Simulation summary

Calculations on C10H6AgNO2 in C2/c, #15 with r2SCAN+rVV10 yield an elastic tensor component C11 of 47.5 GPa, an elastic tensor component C12 of 26.0 GPa, an elastic tensor component C13 of 26.0 GPa, an elastic tensor component C22 of 36.4 GPa, an elastic tensor component C23 of 17.0 GPa and an elastic tensor component C33 of 23.6 GPa.
Calculations on Na3ScNp2Se6 in C2/m, #12 with r2SCAN+rVV10 yield an electron density-of-states effective mass of 0.66 mₑ, an effective density of states in the conduction band at 300 K of 1.3e+19 cm⁻³, a gap to the next-higher conduction band in the same spin channel of 0.37 eV, an energy separation to the opposite-spin conduction band minimum of 0.33 eV, a m_h of 0.86 mₑ and a hole density-of-states effective mass of 1.2 mₑ.
With r2SCAN, we obtain for Sr2La2MgRu3O12 in P1 a calculated band gap of the insulating spin channel of 1.18 eV.
With r2SCAN, we obtain for Na3Mn2ZrSe6 in C2/m, #12 a Bader volume averaged over Na sites of 9.5 Å^3, a Bader volume averaged over Mn sites of 12.1 Å^3, a Bader volume averaged over Zr sites of 13.4 Å^3 and a Bader volume averaged over Se sites of 34.0 Å^3.